formula & space group & method & result \\
\hline
tetragonal ZnPt12Mg3 & P4/mmm & r²SCAN & N(EF) including spin-orbit coupling 0.97 per eV per atom; cohesive energy Ec including the spin-orbit interaction 4.81 eV per atom \\
tetragonal Sn2AuNiLa & P4/nmm & r²SCAN & N(EF) including spin-orbit coupling 0.38 per eV per atom \\